{"formula": "intermetallic Mg3Pd12Ga", "sg": "P4/mmm, no. 123", "case": "neutral vacancy on the Pd sublattice (VPd) (site 4 of 5), periodic cell with 32 atoms", "xc": "HSE06 hybrid DFT", "density of states within about 0.4 eV of the Fermi level [states/eV per atom]": 0.589}
{"formula": "VCrB2", "sg": "Amm2", "case": "W substituting for V, 1 in 7", "xc": "r2SCAN+SOC", "density of states within about 0.4 eV of the Fermi level [states/eV per atom]": 0.508}
{"formula": "intermetallic LaAg6Al6", "sg": "C2/m, no. 12", "xc": "r2SCAN+D4", "density of states within about 0.4 eV of the Fermi level [states/eV per atom]": 0.294}
{"formula": "ordered In0.5Al0.5As", "sg": "Amm2, no. 38", "xc": "r2SCAN+SOC", "density of states within about 0.4 eV of the Fermi level [states/eV per atom]": 0.312}
{"formula": "LuPo", "sg": "Fm-3m", "case": "Zr substituting for Lu, 1 in 16", "xc": "r2SCAN meta-GGA", "density of states within about 0.4 eV of the Fermi level [states/eV per atom]": 0.698}
{"formula": "Ag3SiTe4", "sg": "Pmn2_1, no. 31", "xc": "r2SCAN+SOC", "density of states within about 0.4 eV of the Fermi level [states/eV per atom]": 0.481}
{"formula": "Nb2W2S7Te", "sg": "P3m1, no. 156", "xc": "rev-vdW-DF2", "density of states within about 0.4 eV of the Fermi level [states/eV per atom]": 0.436}
{"formula": "HfFe2B2", "sg": "I4/mmm", "xc": "r2SCAN meta-GGA", "density of states within about 0.4 eV of the Fermi level [states/eV per atom]": 0.366, "largest spin moment on one atom [μB]": 1.995}
{"formula": "Sc5TiAs6", "sg": "C2/m", "xc": "r2SCAN meta-GGA", "density of states within about 0.4 eV of the Fermi level [states/eV per atom]": 0.294}
{"formula": "TaWSSe3", "sg": "P3m1, no. 156", "case": "neutral vacancy on the Ta sublattice (VTa) (next to 6 Se), periodic cell with 36 atoms", "xc": "rVV10", "density of states within about 0.4 eV of the Fermi level [states/eV per atom]": 0.351}
{"formula": "intermetallic HfNbPt14", "sg": "Cmmm, no. 65", "xc": "GGA-PBEsol", "density of states within about 0.4 eV of the Fermi level [states/eV per atom]": 0.870, "energy of mixing from HfPt7 and NbPt7 in the I4/mmm structure [meV/atom]": -0.455}
{"formula": "Zr4CoIrPt2Cu4Al4", "sg": "I-42m", "xc": "GGA-PBEsol", "density of states within about 0.4 eV of the Fermi level [states/eV per atom]": 0.536, "highest zone-centre vibration of the computed cell [cm⁻¹]": 307.0, "energy of mixing from Zr2IrPtCu2Al2 and Zr2CoPtCu2Al2 in the P-4m2 structure [meV/atom]": -3.606}
{"formula": "Nb2WMoSe8", "sg": "P3m1", "xc": "HSE06 hybrid DFT", "density of states within about 0.4 eV of the Fermi level [states/eV per atom]": 0.323}
{"formula": "ZrMoSe3Te", "sg": "P3m1", "case": "As substituting for Se (site 2 of 3), 1 in 12", "xc": "r2SCAN+rVV10", "density of states within about 0.4 eV of the Fermi level [states/eV per atom]": 0.465}
{"formula": "intermetallic TiNbCo6", "sg": "P-6m2, no. 187", "case": "neutral vacancy on the Co sublattice (VCo) (site 1 of 2), periodic cell with 24 atoms", "xc": "r2SCAN meta-GGA", "remark": "doubtful: the average over energy may be far from the value at the Fermi level itself, and can even change the other way", "density of states within about 0.4 eV of the Fermi level [states/eV per atom]": 0.969}
{"formula": "La2Au4Ga3Si", "sg": "P-4m2", "case": "neutral N interstitial, 30-atom cell", "xc": "HSE06 hybrid DFT", "density of states within about 0.4 eV of the Fermi level [states/eV per atom]": 0.365}